Computed values

formula & case & method & remark & log10 of the net rate per site in s⁻¹, ignoring competing reactions (150 °C) & log10 of the net rate per site in s⁻¹, ignoring competing reactions (250 °C) & log10 of the net rate per site in s⁻¹, ignoring competing reactions (350 °C) & log10 of the net rate per site in s⁻¹, ignoring competing reactions (450 °C) \\
\hline
amorphous SiO$_2$ surface with an OH density of 4.1 nm⁻² & reaction OH* + OctSH → C8H17S* + H2O (OctSH = 1-octanethiol), 2.90 nm² cell, gas at 10 Pa & transition-state theory on rev-vdW-DF2//r2SCAN+rVV10 & this method missed its lab check on sticking probabilities; one patch of a glass that a learned potential made; the slab has a lower form & -11.3 & -9.8 & -8.7 & -8.0 \\